Computed values

β-Mn2V2O7 (C2/m) was studied in DFT-HSE06, where its net magnetization equals 0.91 μ_B/atom.

Fe3Co4Si (I41/amd, No. 141) was studied in DFT-PBEsol, where its net magnetization equals 1.70 μ_B/atom.

Within DFT-PBEsol, Mn5Ni6Si (Immm, No. 71) is found to have a net magnetization of 1.68 μ_B/atom.

Within SOGGA11, CrRhNi2 (I-4m2, No. 119) is found to have a net magnetization of 0.00 μ_B/atom.